Calculated properties

B3LYP-D4/C-PCM with no outer waters run on aqueous [Co(C₆H₄O₂)(H₂O)₄] complex, octahedral, quartet, ligand bound by 2 phenolic O; ligand, in any protonation state: catecholate finished: shortest bond length from Co to the ligand's phenolic O = 2.014 Å, longest bond length from Co to the ligand's phenolic O = 2.022 Å, shortest cobalt–water bond length = 2.172 angstrom, d_max(Co–OH2) = 2.248 angstrom